{"compound": "monoclinic ZrO2", "space_group": "P21/c", "system": "C on O's site next to Nb on Zr's site, charge -2, spin 1/2, on the O site with 4 Zr at a mean 2.21 Å, about C1 symmetry", "method": "PBEsol on HSE06 geometries", "integrated spin density summed over all C sites [electrons]": 0.01, "integrated spin density summed over all Nb sites [electrons]": 0.54, "integrated spin density summed over all O sites [electrons]": 0.21, "integrated spin density summed over all Zr sites [electrons]": 0.23}
{"compound": "4H-silicon carbide", "space_group": "P6₃mc", "system": "fluorine dopant on a carbon site neighboring antisite carbon on the silicon sublattice, 4H polytype, charge 0, spin 1/2, on the hexagonal site of Si and the quasi-cubic site of C, about Cs symmetry", "method": "DD-PBE0 on HSE06 geometries", "integrated spin density summed over all C sites [electrons]": 0.73, "integrated spin density summed over all F sites [electrons]": 0.01, "integrated spin density summed over all Si sites [electrons]": 0.25}
{"compound": "C", "space_group": "Fd-3m", "system": "Mg on C's site next to a vacancy of C, charge +1, spin 3/2, about C2h symmetry", "method": "DD-PBE0 on HSE06 geometries", "remark": "a state with opposed spins is lower; the ground state is unsure", "integrated spin density summed over all C sites [electrons]": 2.84, "integrated spin density summed over all Mg sites [electrons]": 0.15}
{"compound": "monoclinic hafnium dioxide", "system": "silicon dopant on a hafnium site neighboring a carbon dopant on an oxygen site, charge -1, spin 1/2, on the O site with 4 Hf at a mean 2.20 Å, about C1 symmetry", "method": "r2SCAN on HSE06 geometries", "remark": "this charge is never the stable one", "integrated spin density summed over all C sites [electrons]": 0.71, "integrated spin density summed over all Hf sites [electrons]": 0.10, "integrated spin density summed over all O sites [electrons]": 0.19, "integrated spin density summed over all Si sites [electrons]": 0.00}
{"compound": "HfZrO4", "space_group": "Pc", "system": "C on O's site next to N on O's site, polar orthorhombic phase, Hf and Zr in alternate (001) planes, charge 0, spin 1/2, on the O site with 2 Hf and 2 Zr at a mean 2.19 Å and the O site with 2 Hf and 2 Zr at a mean 2.19 Å, about C1 symmetry", "method": "r2SCAN on HSE06 geometries", "integrated spin density summed over all C sites [electrons]": 0.54, "integrated spin density summed over all Hf sites [electrons]": 0.16, "integrated spin density summed over all N sites [electrons]": 0.15, "integrated spin density summed over all O sites [electrons]": 0.14, "integrated spin density summed over all Zr sites [electrons]": 0.01}